Simulation summary

monoclinic Au8 Ga1 Zn2 (C2/m) was studied in DFT-r2SCAN, where its volume per atom equals 17.0 Å³/atom.